DFT results

- otherwise H-passivated 4H-SiC(0001̄) surface with bilayer-high steps, reaction SiH2(g) → SiH2* (addition to dangling bonds; one Si atom bonds to the bare site) at a bare Si atom at a step's edge, a neighbouring Si bears H, 2.62 nm² cell: r2SCAN+rVV10 length of the new Si-Si bond in the product 2.37 Å
- otherwise hydrogen-covered silicon (110) surface, reaction SiH3CH3(g) → SiH3* + CH3* (dissociative adsorption) at two bonded surface atoms (bare Si and bare Si), 1.25 nm² cell: r2SCAN+rVV10 length of the new Si-Si bond in the product 2.36 Å, length of the new C-Si bond in the product 1.89 Å
- Si-H-terminated α-cristobalite SiO₂(101) (4.9 groups/nm²), reaction Si-H* + SiMe3(NMe2) → Si-SiMe3* + HNMe2 (SiMe3(NMe2) = (dimethylamino)trimethylsilane), 1.63 nm² cell: r2SCAN+rVV10 length of the new Si-Si bond in the product 2.35 Å
- otherwise H-terminated Si(001)-(2×1), reaction SiHCl3(g) → SiCl3* + H* (dissociative adsorption; SiCl3 goes to the Si atom and H to the Ge atom) at the two atoms of one dimer (bare Si and bare Ge), 2.36 nm² cell: r2SCAN+rVV10 length of the new Si-Si bond in the product 2.34 Å, length of the new H-Ge bond in the product 1.53 Å
- H-covered Si0.75Ge0.25(001)-2×1, strained to the lattice of Si (−1.0%), reaction SiCl2(g) + H* → SiHCl2* (insertion in a surface bond) at a surface Si atom, 2.36 nm² cell: r2SCAN+rVV10 (remark: one random arrangement of the alloy) length of the new Si-Si bond in the product 2.33 Å, length of the new Si-H bond in the product 1.48 Å
- H-covered Si(001)-2×1, with one P atom just under the site, reaction Si3H8(g) + H* → SiH3* + Si2H6(g) (exchange with a surface group; the molecule's Si atom gives one of its own H atoms to the leaving group, and takes the surface's) at a surface Si atom, 2.36 nm² cell: r2SCAN+rVV10 (remark: other bonds change too) length of the new Si-Si bond in the product 2.34 Å, length of the new Si-H bond in the product 1.49 Å